palladium platinum selenide PdPtSe₄ [P2₁/c] | r²SCAN | cell volume per atom 20.0 Å^3/atom
RbLaSiC₄N₈ [I-4], point defect Vac_N× (3-fold site), 30-atom simulation cell | r2SCAN+rVV10 | calculated largest spacing between adjacent energy levels near the Fermi level 2.847 eV | calculated electronic gap between occupied and empty levels 0.902 eV
TaW₃Mo₈ intermetallic [Immm] | PET-MAD-S 1.6 (machine-learned potential) | B_0 197 GPa
W2Re2SSe7 [P1], neutral Se vacancy (site 6 of 7), 24-atom cell | LDA | N(E) within ~0.4 eV of E_F 0.374 states/eV per atom
ZrCuGa [Pnma], (010) surface, 8.3 Å film | r2SCAN+rVV10 | N(E) within ~0.2 eV of E_F 0.806 states/eV per atom
magnesium cadmium mercury telluride Mg₂CdHg₄Te₇ [R3m], point defect Vac_Te× (site 3 of 7), 42-atom supercell, elemental reference states | r²SCAN | formation energy 1.25 eV
YMn₂GeSi [I4mm], (100) slab, d_slab = 3.9 Å | PBEsol+DMFT | highest long-lived on-site d-electron moment in the paramagnetic (PM) phase 3.060 μ_B | maximum short-time (τ = 0) d-shell moment 3.317 μ_B
lanthanum nickel arsenide LaNiAs₂ [P4/nmm] | HSE06 | N(E) within ~0.2 eV of E_F 0.523 states/eV per atom